DFT results

compound & space group & theory & bulk elastic modulus [GPa] \\
\hline
Sr6Bi3I2Br & C2/m & GGA-PBEsol & 23 \\